Computed values

formula; case; method; remark; result
Si(100)-(2×1), with one H on each dimer atom; "etch step H(g) → H (on the site's neighbour Si), with none of the surface's bonds parted (the first reaction of H• near the Si-Si back bond of (*O)(*Si)(*SiH)SiH; O inserted in one of its back bonds), 1.18 nm² cell"; r²SCAN+rVV10; "this method missed its lab check on barriers; another bond may react more easily; no saddle was found; semilocal DFT tends to lower or remove radicals' barriers"; activation energy barrier with the start of the path taken as zero 0.00 eV
α-quartz SiO2(0001) with 9.7 geminal silanols per nm²; etch step (*O)2SiF2 + HCl(g) → (*O)SiClF2 + *OH (HCl breaking the Si-O back bond), 1.44 nm² cell; ωB97M-V//r²SCAN+rVV10 with a CCSD(T) cluster correction; "r2SCAN+rVV10 missed its lab check on barriers; a higher saddle may lie on the way; the saddle covers only a later part of the step"; "activation energy from the adsorbed state 1.83 eV; apparent activation barrier relative to the separated reactants 1.35 eV"